Simulation summary

* SrPtSb (P-6m2), (11-20) surface, 11.3 Å film: r2SCAN+SOC density of electronic states g(E) within roughly 0.2 eV on either side of the Fermi level 0.488 states/eV per atom
* LaRhSn3 (I4mm), (100) surface, 7.1 Å film: HISS+SOC (remark: doubtful: it includes the strain energy of another functional's geometry) surface energy 0.90 J/m^2
* Hf$_{4}$NbMoN$_{6}$ (Amm2): PET-MAD-S 1.6 (machine-learned potential) ΔH$_{f}$ -1.61 eV/atom
* Y$_{5}$BSe$_{4}$ (I4/m), In atom occupying an Y lattice site (next to 2 B and 4 Se), 1/15 substitution: PET-OMAD-S (machine-learned potential) substitution energy E$_{sub}$ 3.60 eV
* HfTiCr$_{6}$C$_{4}$N$_{4}$ (P$\bar{1}$): r2SCAN meta-GGA ρ 7.450 g/cm³, mean nearest-neighbour (NN) spacing 2.034 Å, cell length a 5.622 Å, lattice parameter b 5.625 Å, c 5.907 Å, average distance from Hf to its 6 nearest neighbors 2.172 Å
* Sr$_{2}$ZnNSb (P2$_{1}$/m), In atom occupying a Zn lattice site, 1/8 substitution: DFT-LDA (remark: doubtful: it includes the strain energy of another functional's geometry) substitution energy E$_{sub}$ 1.04 eV
* Sn$_{3}$O$_{4}$ (tritin tetraoxide) (Pbam), neutral O vacancy (site 2 of 2), calculated in a cell of 42 atoms: r2SCAN meta-GGA average outward movement of the atoms coordinating the defect site 0.015 Å, maximum host-atom displacement 0.283 Å
* Sc$_{2}$CrF$_{8}$ (C2/m), (110)-oriented surface, slab thickness = 10.2 Å: HSE06 hybrid DFT calculated E$_{gap}$ 4.08 eV
* MgScGa (Pnma), (001)-oriented surface, slab thickness = 4.1 Å: DFT (PBEsol) electron work function 3.64 eV
* Sr4AuN2I (R-3m), neutral Au vacancy, 32-atom cell: r2SCAN meta-GGA average outward movement of the atoms coordinating the defect site 0.002 Å, maximum host-atom displacement 0.029 Å
* Ti4Al3, (0001) film, about 11 Å thick: HSE06 hybrid DFT density of electronic states g(E) within roughly 0.2 eV on either side of the Fermi level 0.563 states/eV per atom
* Sr$_{2}$NiCuP$_{2}$ (P$\bar{6}$m2), (11$\bar{2}$0)-oriented surface, slab thickness = 9.9 Å: DFT (PBEsol) density of electronic states g(E) within roughly 0.2 eV on either side of the Fermi level 0.500 states/eV per atom